compound	symmetry	theory	result
orthorhombic Hf2PdSi2	Immm	HSEsol	average DOS within approximately ±0.2 eV of the Fermi level 0.395 states/eV per atom
orthorhombic YSeI	Pmmn	rVV10	hole effective mass mh* harmonically averaged over directions 0.805 m₀; G_VRH 15.12 GPa; Hill-averaged Young's modulus 37.14 GPa; Poisson's ratio from the Hill-averaged bulk and shear moduli 0.228